First-principles data

Task: estimate the PBEsol+U result for the (001) surface of CaMnF₆ (space group Fm3̄m) (8.1 Å film).
Answer: net spin moment 0.38 μB/atom

Q: What does GGA-PBEsol give for the Ru(Ag) defect (site 2 of 2) in Ag₂ZnSiO₄ (space group Pc) (12.5% Ru)?
A: The net magnetic moment of the simulation cell (spin only) is 3 μB and the largest single-site spin moment (m_max) is 1.819 μB.